Computed values

PBE0-D3(BJ)//ωB97X-D3(BJ) predicts that the gas-phase dissociation Si(SiCl3) → Si + SiCl3 (remark: not checked against measurements) has a BDE(0 K) of 2.80 eV.
r²SCAN-D4//ωB97X-D3(BJ) gives the gas-phase ligand exchange Pt(MeCp)(CH3)3 + BH3 → PtH(MeCp)(CH3)2 + BH2CH3 (remark: not checked against measurements) an enthalpy of reaction at 298 K of -72.2 kJ mol⁻¹.
a mean-field microkinetic model on optB88-vdW//rev-vdW-DF2 (worse than guessing on published processes) predicts that plasma-free ALD of Ru metal on Ru(0001) with 1,1'-diethylruthenocene and H2O (doses: 10 Pa for 2 s then 100 Pa for 10 s, with 5 s purges) (remark: this model missed its lab check; the model has no sink for the precursor's carbon, so any that stays limits growth; self-limited growth) has a net Ru GPC at 400 °C of 1.4 atoms/nm².
optB88-vdW//r²SCAN+rVV10 gives the reaction O-H* + HfCl4 → O-HfCl3* + HCl at a full inhibitor layer of butylphosphonic acid (bound by BuPO3H2 + OH* → PC4H10O3* + H2O; 4.5 per nm²), less one molecule per cell, on hydroxylated monoclinic ZrO2(-111) facet bearing 4.5 bridging OH groups per square nanometer (1.33 nm² cell) (remark: not checked against measurements; other bonds change too; the reference layer relaxed to a lower form; the separated products may be too high) a reaction energy from the separated reactants to the separated products of -0.06 eV.
rev-vdW-DF2//r²SCAN+rVV10 gives the reaction [C4H9O3P]H* + HfCl4 → [C4H9O3P]HfCl3* + HCl at a full inhibitor layer of butylphosphonic acid (bound by BuPO3H2 → PC4H10O3* + ½ H2; 5.6 per nm²) on bare TiN(100) surface (1.78 nm² cell) (remark: not checked against measurements; from a constrained structure, not a true saddle; its electronic state is in doubt) an activation barrier from the adsorbed state of 5.15 eV.
ωB97X-D3(BJ) gives gaseous LaH(NHMe)2⁻ (doublet, anion of: hydridobis(methylamido)lanthanum) a centre-to-ligand La–H distance of 2.241 Å, a centre-to-ligand La–N distance of 2.323 Å, a narrowest H–La–N angle of 109 degrees, a largest angle subtended at La by H and N of 113 degrees and a nitrogen–lanthanum–nitrogen angle of 108 degrees.
DFT-LDA gives antipolar orthorhombic (Pbca) HfO2 with Al on 12.5% of the cation sites and compensating vacancies on 3.12% of the O sites, with the dopants filling adjacent cation planes in turn, normal to the polar phase's a axis (stress-free, Hf28Al4O62 cell) (remark: not checked against measurements) an energy above the polar orthorhombic phase (Pca2_1) of 0.6 meV per formula unit.
ωB97M-V//ωB97X-D3(BJ) predicts that gaseous GaMe3(NMe3) (name: trimethyl(trimethylamine)gallium) (remark: not checked against measurements) has a vertical IE of 8.73 eV and an AIE of 7.67 eV.
PBEsol on HSE06 geometries gives the N–H complex (N_{O}–H_{i}) in sinoite (disilicon dinitride oxide) (charge +1, spin 1/2, about Cs symmetry, nucleus: N with 1 H at 1.03 Å and 2 Si at 1.78 Å, part of the defect and with the most spin) an isotropic part of the nitrogen-14 hyperfine tensor of 9.53 MHz, a ¹⁴N anisotropic hyperfine constant b (A∥ = a + 2b) of 20.0 MHz, an e²Qq/h (¹⁴N) of -0.99 MHz and a spin-up minus spin-down electron count in the atom's Voronoi cell of 0.381 electrons.
HSE06 on r²SCAN geometries predicts that an O atom (bonded to 2 Ga and 1 Zn; 2.08 Å from the defect) at interstitial H (charge +1; as a hydroxyl; nearest metals Ga at 2.5 Å, Ga at 2.5 Å, Zn at 2.6 Å, Zn at 2.9 Å and Ga at 3.1 Å) in amorphous oxide of Ga and Zn in the atomic ratio 5:1 (remark: such values missed their lab check; a learned potential made the glass) has a ¹⁷O quadrupole coupling C_Q (eQV_zz/h) of 5.33 MHz.
HSE06 on r²SCAN geometries gives Fd-3m Ge with [Ga_Ge] = 1.4×10²¹ cm⁻³ (3.12% of lattice sites) (periodic array of neutral dopants, at the undoped r2SCAN lattice, no spin-orbit coupling, conduction band edge taken at L) (remark: not checked against measurements) a VBM position above EF of 0.481 eV and a depth of EF below the CB edge of 1.163 eV.
r2SCAN meta-GGA gives an interstitial B atom (B_{i}) in rutile germanium(IV) oxide (in the lowest form on its migration path) (remark: not checked against measurements) a lowest eigenvalue of the elastic dipole tensor in charge state +3, with the Fermi level at the VBM (positive for lattice expansion) of 13.4 eV, a second-largest principal value of the elastic dipole tensor Pij at q = +3 with the Fermi level at the valence band edge (positive sign for expansion) of 13.4 eV and a P1 in the +3 charge state for EF = Ev (elastic dipole principal values ordered P1 ≥ P2 ≥ P3, positive for dilatation of the crystal) of 15.4 eV.
scalar-relativistic PBE0 predicts that an isolated pair of neutral Ga and Ru atoms (lowest electronic state found, spin-unrestricted) (remark: unlike r2SCAN's) has a twice the total spin projection (2S_z) at 2 Å of 3.
r²SCAN+rVV10 gives a surface O atom (bonded to Hf, and to S of the adsorbate; accepting an H bond from O; 0.2 Å above the adsorbate-free surface's top heavy atom) beside reacted SOCl2 (split into ClOS (on Hf and O) and Cl (on Hf)) on hydroxylated monoclinic HfO2(-111), with 2.3 terminal OH and 2.3 bridging OH per nm² (coverage 0.76 per nm²) (remark: other products may be lower) a bond distance R(O–Hf) of 2.37 Å, a surface–adsorbate O–S bond length of 1.50 Å and a d(H···A) of the H-bond accepted from O of 1.74 Å.
detailed balance with unit sticking on optB88-vdW//rev-vdW-DF2 gives CH3CHCHN(CH3)CH3 adsorbed on Al-terminated θ-CuAl2(001) (remark: the same calculation in rev-vdW-DF2 missed its lab check on binding energies) a log10(k_des/s⁻¹) at 200 °C of 2.1, a log10(k_des/s⁻¹) at 300 °C of 5.2 and a log10(k_des/s⁻¹) at 400 °C of 7.2.
HSE06 hybrid DFT predicts that an N vacancy with added F near the interface of SiO2 on the polar faces of GaN (1.3 Å into the GaN from interface 1, the Ga face, (0001), of GaN against SiO2) (remark: one site in one model; the defect moves or rebonds away from this site; includes a wider rearrangement of the stack; not checked against measurements) has an energy gain on capture of a free F atom (positive if bound) without change of the charge state 0 of 4.57 eV and a F removal energy referenced to the free atom at EF = Ev + Eg of GaN (positive if bound) of 4.39 eV.